Formula & Space group & Functional & r2SCAN band gap without spin-orbit coupling [eV] \\
\hline
Cs2US2Cl4 & C2/m & DFT (r2SCAN) & 1.45 \\
monoclinic NiSiSe3 & C2/m & DFT (r2SCAN) & 0.86 \\
orthorhombic CsCaZrF7 & Cmcm & DFT (r2SCAN) & 6.82 \\
rhombohedral NaCd2Zn2As3 & R-3m & DFT (r2SCAN) & 0.23 \\